DFT results

| compound | case | functional | remark | relative enthalpy at 298 K (vs. separated reactants) [kJ/mol] |
|---|---|---|---|---|
| reactant adduct in the vapor-phase protolysis step Ta(CH3O)Br4 + CH3OH → Ta(CH3O)2Br3 + HBr | singlet | PW6B95-D3(BJ)//ωB97X-D3(BJ) | not checked against measurements | -87.8 |
| the product complex of the gas-phase ligand exchange YCl3 + AlI3 → YCl2I + AlClI2 | singlet | PW6B95-D3(BJ)//ωB97X-D3(BJ) | not checked against measurements | -172.5 |